1. Si2W [I4/mmm], free-standing 1.14 nm thick (110) film, thickness: 5 atomic layers, top-side adsorbate: ordered F at 5.6 atoms/nm², temperature: 300 K, transport direction: [1-10]: RPBE on rescaled r2SCAN geometries (remark: not checked against measurements; functionals differ widely on its moments) ballistic conductance per unit width for a Fermi level shift of -0.2 eV 4.89 G₀/nm, ballistic conductance per unit width for a Fermi level shift of -0.1 eV 5.75 G₀/nm, ballistic conductance per unit width for a Fermi level shift of +0.1 eV 5.54 G₀/nm, ballistic conductance per unit width for a Fermi level shift of +0.2 eV 5.90 G₀/nm
2. NbP [I41md], free-standing 0.67 nm thick (100) film, thickness: 4 atomic layers, top-side adsorbate: ordered O at 2.6 atoms/nm², temperature: 300 K, transport direction: [001]: PBEsol on rescaled r2SCAN geometries (remark: not checked against measurements; functionals differ widely on its moments) width-normalised Sharvin conductance GSh/W 1.91 G₀/nm, ballistic conductance per unit cross-sectional area 0.222 ×10¹⁵ S/m², specific ballistic conductance (G/A) divided by its bulk value 8.28, fraction of bulk conductivity at the same constant scattering time 6.10, ballistic conductance normalized to the clean-film value in the same crystallographic direction 0.808
3. OsSi [Pm-3m], free-standing 0.83 nm thick (110) film, conduction along [001] at 300 K, 4 atomic planes thick: RPBE on rescaled r2SCAN geometries (remark: not checked against measurements) ballistic conductance per unit width for a Fermi level shift of -0.2 eV 8.38 G₀/nm, ballistic conductance per unit width for a Fermi level shift of -0.1 eV 7.83 G₀/nm, ballistic conductance per unit width for a Fermi level shift of +0.1 eV 8.56 G₀/nm, ballistic conductance per unit width for a Fermi level shift of +0.2 eV 8.19 G₀/nm
4. Al3Hf [I4/mmm], free-standing 1.17 nm thick (112) film, D022 structure, 5 atomic layers, 300 K, current along [11-1]: PBEsol + non-self-consistent spin-orbit coupling on rescaled r2SCAN geometries (remark: not checked against measurements) ballistic conductance per unit width for a Fermi level shift of -0.2 eV 5.46 G₀/nm, ballistic conductance per unit width for a Fermi level shift of -0.1 eV 5.10 G₀/nm, ballistic conductance per unit width for a Fermi level shift of +0.1 eV 6.88 G₀/nm, ballistic conductance per unit width for a Fermi level shift of +0.2 eV 6.52 G₀/nm
5. Mo3Si [Pm-3n], free-standing 0.18 nm thick (100) film, 1 atomic layer, both faces Mo/Si-terminated, T = 300 K, current along the more conductive in-plane <100> axis: RPBE on rescaled r2SCAN geometries (remark: not checked against measurements; partly reconstructed from the ideal cut; functionals differ widely on its moments; very sensitive to the Fermi level) ballistic conductance per unit width for a Fermi level shift of -0.2 eV 2.92 G₀/nm, ballistic conductance per unit width for a Fermi level shift of -0.1 eV 1.42 G₀/nm, ballistic conductance per unit width for a Fermi level shift of +0.1 eV 1.65 G₀/nm, ballistic conductance per unit width for a Fermi level shift of +0.2 eV 3.51 G₀/nm
6. W2N [I41/amd], free-standing 1.13 nm thick (101) film, 18 atomic layers, both faces W-terminated and cut 0.94 Å above the next N/W layer, 300 K, current along [010]: PBEsol on rescaled r2SCAN geometries (remark: not checked against measurements; functionals differ widely on its moments) width-normalised Sharvin conductance GSh/W 7.09 G₀/nm, ballistic conductance per unit cross-sectional area 0.488 ×10¹⁵ S/m², specific ballistic conductance (G/A) divided by its bulk value 0.532, fraction of bulk conductivity at the same constant scattering time 0.274
7. Si2Zr [Cmcm], free-standing 0.99 nm thick (010) film, 6 atomic layers thick, terminated on each side by Si 2.14 Å above the next Zr plane before relaxation, current in the [100] direction at 300 K: PBEsol + non-self-consistent spin-orbit coupling on rescaled r2SCAN geometries (remark: not checked against measurements) width-normalised Sharvin conductance GSh/W 11.1 G₀/nm, ballistic conductance per unit cross-sectional area 0.874 ×10¹⁵ S/m², specific ballistic conductance (G/A) divided by its bulk value 2.57, fraction of bulk conductivity at the same constant scattering time 1.51
8. MoSi2 [I4/mmm], free-standing 0.59 nm thick (101) film, conduction along [1-1-1] at 300 K, slab of 6 atomic layers cleaved to leave Si 0.99 Å above the underlying Mo plane on each face, ordered array of 7.4 N adatoms per nm² on the upper face: r2SCAN (remark: not checked against measurements; partly reconstructed from the ideal cut; magnetic here, unlike the bulk, perhaps spuriously; functionals differ widely on its moments) width-normalised Sharvin conductance GSh/W 3.22 G₀/nm, ballistic conductance per unit cross-sectional area 0.420 ×10¹⁵ S/m², specific ballistic conductance (G/A) divided by its bulk value 3.11, fraction of bulk conductivity at the same constant scattering time 1.73, ratio of majority-spin to total ballistic conductance 50 %, ballistic conductance normalized to the clean-film value in the same crystallographic direction 0.695